{"formula": "MoW₃", "sg": "Fm3̄m, No. 225", "xc": "EAM (force field)", "enthalpy of mixing ΔH_mix with respect to pure Im3̄m molybdenum and Im3̄m tungsten [meV atom⁻¹]": 9.308}